Simulation summary

compound	system	method	remark	O 1s XPS binding energy shift (initial-state approximation) referenced to the mean of all O sites in the defect-free film [eV]	O 1s binding energy shift in the initial-state approximation, relative to the same atom without the defect [eV]
low-density amorphous structure of InGaZnO<sub>4</sub> at 5.24 grams per cubic centimetre	O atom (bonded to 2 In, 1 Ga and 1 Zn; 3.97 Å from the defect) at an O vacancy (charge 0; the missing O was bonded to 2 Ga and 2 Zn; nearest metals Ga at 1.5 Å, Ga at 1.6 Å, Zn at 2.5 Å, Zn at 3.3 Å and Zn at 3.6 Å)	r2SCAN meta-GGA	not checked against measurements; a learned potential made the glass; with the core hole its sign may differ	0.64	-0.15